(100) CdMgO4Zn2 surface (#119), film thickness 8.8 Å
functional: r2SCAN+D3(BJ)
conduction band minimum below the vacuum level: 3.5 eV

(101) Ga2HgPo4 surface (#121), film thickness 16.5 Å
functional: DFT-r2SCAN
conduction band minimum below the vacuum level: 4.3 eV

BaI4 (P-1), (100) surface, 5.7 Å film
functional: DFT-PBEsol
conduction band minimum below the vacuum level: 4.4 eV

(110) CuIrO4 surface (#109), film thickness 8.8 Å
functional: HISS
remark: doubtful
conduction band minimum below the vacuum level: 7.3 eV

(10-10) O8SiSrV2 surface (#147), film thickness 13.8 Å
functional: rVV10
conduction band minimum below the vacuum level: 5.6 eV

VPO5 (P4/nmm), sheet, 1 layer
functional: rVV10
conduction band minimum below the vacuum level: 6.2 eV

(100) Cl6HgMnRb2 surface (#225), film thickness 14.4 Å
functional: DFT (LDA)
remark: not the ground state
conduction band minimum below the vacuum level: 5.2 eV

(100) Na2O4PTl surface (#121), film thickness 8.4 Å
functional: DFT-r2SCAN
conduction band minimum below the vacuum level: 3.4 eV

(010) AlGaTe3 surface (#9), film thickness 6.3 Å
functional: DFT-HSE06
conduction band minimum below the vacuum level: 4.2 eV

AsSbTe3 (#62), 2D sheet, 3-layer stack
functional: DFT (LDA)
conduction band minimum below the vacuum level: 4.4 eV

(100) Mg2P4SiSn surface (#82), film thickness 14.5 Å
functional: N12-SX
conduction band minimum below the vacuum level: 3.4 eV

(100) KP surface (#19), film thickness 12.0 Å
functional: PBEsol+D3(BJ)
conduction band minimum below the vacuum level: 2.4 eV

(110) Cu2GeTe4Tl2 surface (#42), film thickness 4.1 Å
functional: DFT-r2SCAN
conduction band minimum below the vacuum level: 4.4 eV

(11-20) MgPb4S2Se3 surface (#160), film thickness 8.3 Å
functional: HISS+SOC
remark: doubtful: the cells may differ in a second way, such as a distortion that only some of them made, so their differences needn't come from the stated change
conduction band minimum below the vacuum level: 3.5 eV

(010) AsF6K surface (#12), film thickness 3.8 Å
functional: DFT-PBEsol
conduction band minimum below the vacuum level: 3.4 eV

HfSe10Zr4 (#12), 2D sheet, 2-layer stack
functional: r2SCAN+D3(BJ)-ATM
conduction band minimum below the vacuum level: 5.2 eV

Mg8SiSn3, (111)-oriented film, thickness of about 12 Å, with substitution of the outermost Mg by Hg
functional: HISS+SOC
conduction band minimum below the vacuum level: 4.1 eV

Nb2PtS10Sn2 (#8), 2D sheet, layer number N = 1
functional: HSE06+D3(BJ)
conduction band minimum below the vacuum level: 5.6 eV

(010) AuClTe2 surface (#8), film thickness 8.0 Å
functional: vdW-DF2
conduction band minimum below the vacuum level: 5.7 eV

(010) CdPb2S2Se surface (#1), film thickness 4.2 Å
functional: DFT-r2SCAN
conduction band minimum below the vacuum level: 3.3 eV

(100) As2CaY2 surface (#127), film thickness 7.8 Å
functional: r2SCAN+D3(BJ)
conduction band minimum below the vacuum level: 3.3 eV

(100) K2PtSb2 surface (#63), film thickness 13.8 Å
functional: mBEEF
conduction band minimum below the vacuum level: 2.5 eV

RhClI2 (C2/m), sheet, 2 layers
functional: MS0
conduction band minimum below the vacuum level: 4.3 eV

(100) Pb2SeTe surface (#129), film thickness 8.9 Å
functional: DFT-r2SCAN
conduction band minimum below the vacuum level: 3.6 eV